Calculated properties

## monoclinic AuIn$_{3}$O$_{6}$ in C2/m, monoclinic
HSE results
computed direct gap E$_{g}$^dir: 1.70 eV
computed band gap with SOC: 1.56 eV
D$_{calc}$: 7.39 g/cm^3
E$_{compound}$ − E$_{competing}$ phases: 302 meV per atom

## Nb5Cu in P4/mmm, (103) surface
r²SCAN results
work function: 4.35 eV

## monoclinic CaCo$_{7}$B$_{16}$O$_{32}$ in C2, monoclinic
r²SCAN+U results
ΔE$_{f}$: -2.34 eV atom⁻¹

## monoclinic Cd$_{3}$Ga$_{2}$Te$_{6}$ in C2, monoclinic
r²SCAN+rVV10 results
average volume per atom: 32.9 Å³/atom